Ga on As's site near the interface of Al2O3 on As-terminated GaAs(001) (6.5 Å into the GaAs from interface 2, the lower As-terminated (001) face of GaAs against Al2O3, at a site bonded to 4 Ga) was studied in HSE06 (remark: one site in one model; one charge is only metastable; not converged with the cell's size; this method missed its lab check), where its defect transition level (+1/0) above EV of GaAs equals -0.04 eV, its trap level (+1/0) below EC of GaAs equals 1.29 eV, its ε(+1/0) − E_VBM, a-Al2O3 equals 3.65 eV and its conduction band minimum of amorphous Al2O3 minus the (+1/0) charge transition level equals 1.79 eV.

HfO2/GaAs(110) interface with a nearby arsenic vacancy (distance into GaAs from interface 1 of 3.1 Å, interface 1 being the upper (110) face of GaAs against HfO2, neighbours 4 Ga) was studied in r2SCAN (remark: one site in one model; the defect moves or rebonds away from this site; not converged with the cell's size; the same calculation in HSE06 missed its lab check), where its defect transition level (-1/-3) above EV of GaAs equals 0.83 eV.

Within TASK, an As vacancy near the interface of Al0.25Ga0.75As strained in-plane to the GaAs(001) lattice (distance from interface 1 into GaAs = 6.4 Å, 4 bonds to Ga) (remark: one site in one model; one charge is only metastable; the same calculation in HSE06 missed its lab check) is found to have a defect transition level (+3/+2) above EV of GaAs of -0.05 eV, a defect transition level (+3/+1) above EV of GaAs of -0.22 eV and a defect transition level (+2/+1) above EV of GaAs of -0.39 eV.